Calculated properties

* clean (100)-oriented TiN surface, surface N atom (bonded to 5 Ti, and to Hf of the adsorbate; level with the adsorbate-free surface's top heavy atom) beside intact adsorbed HfF4, coverage = 0.86/nm2: r2SCAN+rVV10 N-Ti bond length (min) 2.13 Å, maximum N–Ti bond length 2.25 Å, N–Hf(ads) bond length 1.96 Å
* amorphous ternary oxide containing gallium and zinc in a mole ratio of 5 to 1, Ga atom (bonded to 5 O; 3.34 Å from the defect) at an O vacancy holding one H (charge +1; as H on metal; the missing O was bonded to 3 Ga; nearest metals Ga at 1.8 Å, Ga at 2.2 Å, Ga at 2.4 Å, Ga at 3.3 Å and Ga at 3.5 Å): r2SCAN meta-GGA (remark: not checked against measurements; a learned potential made the glass; without the cell's charged background, about 0.2 eV higher per unit of positive charge; with the core hole its sign may differ) ΔE_B(Ga 1s, initial state) with respect to the pristine-film Ga average 0.35 eV, initial-state ΔBE(Ga 1s) vs. the same atom without the defect 0.18 eV
* elementary step Ta(CH3)2(NH2)Cl2(ad) → Ta(CH3)(NH2)Cl2(ad) + CH3(ad) on ε-TaN(10-11) terminated by N atoms: rev-vdW-DF2 (remark: this method puts whole depositions too far uphill) surface reaction energy ΔE, each adsorbate in its own cell -1.02 eV
* low-density a-SiO2, reaction Si-O + HF → Si-F + H-O of one molecule with one Si-O bond, site selected as typical, Si–O distance 1.62 Å, first shell of 4 O for the attacked Si and 2 Si for the leaving O, Si–O–Si = 125°: transition-state theory on r2SCAN+rVV10 (remark: not checked against measurements; the glass is a bond-switching model; may be several orders of magnitude too high; the attacked bond doesn't fully break; no tunnelling or back reaction) log10 of the rate constant in s⁻¹ from the pre-reaction complex at 25 °C -4.3, base-10 logarithm of the per-bond reaction rate in s⁻¹ under equilibrium with the gas phase (p = 1 bar, T = 25 °C) -9.8
* clean (0001) surface of ruthenium, (cyclopentadienyl)tris(dimethylamido)hafnium adsorbed on a full inhibitor layer of 1,3-dimethylimidazol-2-ylidene (bound by IMe → C5H7N2* + ½ H2; 3.8 per nm²), less one molecule per cell,, surface cell area 1.57 nm², p = 10 Pa: transition-state theory on rev-vdW-DF2//r2SCAN+rVV10 (remark: not checked against measurements; with estimated vibrations) log₁₀ of the equilibrium fractional surface coverage of the undissociated molecule at 250 °C, reactions excluded -7.0
* NH2- and NH-covered beta-phase Si3N4(0001) (6.0 and 6.0 per nm², respectively), surface N atom (bonded to H and Si, and to Hf of the adsorbate; accepting an H bond from N; 0.1 Å above the adsorbate-free surface's top heavy atom) beside the adsorbed product of the step N-Hf(NMe2)3* + NH3 → N-Hf(NH2)(NMe2)2* + HNMe2 (earlier: Hf(NMe2)4 binds at N-H and loses NMe2 as HNMe2), coverage = 0.67/nm2: r2SCAN ΔSCF on r2SCAN+rVV10 geometries (remark: its lab check passed, but had no case like this; the product may have lower forms) E_B(N 1s) (adsorbate-free surface E_vac = 0, calibrated to one experimental line) 400.25 eV, N 1s chemical shift referenced to the substrate's own N 1s line -0.17 eV, N 1s core-level shift excluding final-state screening, relative to the same line of the substrate -0.27 eV, N 1s core-level shift from the substrate line (final-state part only) 0.10 eV
* the gas-phase ion-pair formation e⁻ + Al(GeH3)Cl2 → Al(GeH3)Cl⁺ + Cl⁻ + e⁻: B2GP-PLYP-D3(BJ)//ωB97X-D3(BJ) (remark: not checked against measurements) thermochemical threshold at 0 K 8.16 eV
* the reaction MoO2(CH3)Cl* → MoO2Cl* + CH3* on Mo(111): harmonic transition-state theory on r2SCAN+rVV10//rev-vdW-DF2 (remark: the same calculation in rev-vdW-DF2 missed its lab check on barriers) log10(k_1/s⁻¹), forward step, T = 200 °C 12.5, log10(k_1/s⁻¹), forward step, T = 300 °C 12.5, log10(k_1/s⁻¹), forward step, T = 400 °C 12.6, 300 °C reverse rate constant per site at unit coverages, log10(k/s⁻¹) 9.0
* clean Si(001)-(2×1) surface, reaction P(SiH3)3(g) → P(SiH3)2* + SiH3* (dissociative adsorption; the two halves go to the two atoms of one dimer) at whichever two nearby dimer atoms give the lowest path (bare Si and bare Si), lateral cell area of 2.36 nm²: transition-state theory on RPBE//r2SCAN+rVV10 (remark: r2SCAN+rVV10 missed its lab check on barriers; a lower path may exist) log10(k/s⁻¹) from the adsorbed state at 400 °C 11.5, log10(k/s⁻¹) from the adsorbed state at 600 °C 11.9, log10(k/s⁻¹) from the adsorbed state at 800 °C 12.1, log10(k/s⁻¹) from the adsorbed state at 1000 °C 12.2
* removal of one neutral PF3 fragment from the free Ir(CO)(PF3)⁻ ion to leave Ir(CO)⁻: ωB97M-V//ωB97X-D3(BJ) (remark: not checked against measurements; unsure, as CCSD(T) disagrees; includes a large, rough spin-orbit shift) 0 K dissociation energy 2.86 eV
* tetragonal (P42/nmc) Hf0.5Zr0.5O2 with In on 3.12% of the cation sites and Ta on 3.12% of the cation sites, stress-free, one quasi-random Hf15Zr15InTaO64 cell: r2SCAN+rVV10 ECN(Ta) 5.0, average length of bonds to Ta 1.970 Å, ECN(O) 3.2, average length of bonds to O 2.137 Å
* bare amorphous InGaZnO4, intact adsorbed XeF2, coverage 0.86 per nm²: r2SCAN on r2SCAN+rVV10 geometries (remark: one small patch, and a learned potential made the glass; at best metastable, as a reacted form is lower) adsorption-induced vacuum level shift ΔE_vac (relative to the surface without adsorbate) -0.39 eV
* t-ZrO2, Ca on the Zr site: DD-RSH-CAM d_NN(Ca–O) at q = 0 2.23 Å, Ca off-site displacement, q = 0 0.04 Å, d_NN(Ca–O) at q = -2 2.28 Å, Ca off-site displacement, q = -2 0.00 Å
* gas-phase dissociative ionization e⁻ + SnH2(NMe2) → SnH2⁺ (as loosely held pieces) + NMe2 + 2 e⁻: r2SCAN-D4//ωB97X-D3(BJ) (remark: not checked against measurements) thermochemical threshold at 0 K 9.44 eV
* amorphous In-Zn oxide (In:Zn = 1:3), Zn atom (bonded to 4 O; 2.81 Å from the defect) at an O vacancy holding one H (charge -1; as H on metal; the missing O was bonded to 1 In and 3 Zn; nearest metals Zn at 1.5 Å, Zn at 1.8 Å, In at 2.0 Å, Zn at 2.5 Å and Zn at 3.1 Å): LAK on r2SCAN geometries (remark: such values missed their lab check; a learned potential made the glass; it may ionize in a larger cell; metals trap two of the electrons, and in HSE06 such forms are almost never as stable as charge +1) ⁶⁷Zn quadrupole coupling C_Q (eQV_zz/h) 36.7 MHz
* cubic BAs, N on the As site, charge state -1, 1 unpaired electron, off-center N, free-carrier scattering neglected, defect concentration 1×10²⁰ cm⁻³: PBEsol (partly with r2SCAN force constants) + T-matrix and Boltzmann transport (remark: the same calculation in r2SCAN missed its lab check on dopants that give free carriers; leaves out scattering by the defect's spin or reorientation; from a small supercell, whose images affect the defect strongly) average defect scattering rate of 1.5 THz phonons from the force-constant difference alone 0.47 ns⁻¹, average defect scattering rate of 2 THz phonons from the force-constant difference alone 1.7 ns⁻¹, average defect scattering rate of 3 THz phonons from the force-constant difference alone 15 ns⁻¹, average defect scattering rate of 4 THz phonons from the force-constant difference alone 73 ns⁻¹, average defect scattering rate of 6 THz phonons from the force-constant difference alone 54 ns⁻¹, average defect scattering rate of 8 THz phonons from the force-constant difference alone 57 ns⁻¹